Calculated properties

formula, system, functional, remark, passivation reaction energy (negative if exothermic) exchanging atoms with double hcp La and hcp Hf (Fermi level at mid-gap of orthorhombic HfO2) [eV]
O vacancy with 2 La in place of 2 Hf beside it near the interface of orthorhombic HfO2(100) on amorphous SiO2, "in orthorhombic HfO2, 0.3 Å from interface 1", HSE06, one site in one model; a hybrid's energy for a metal is a doubtful reference; not checked against measurements, 1.04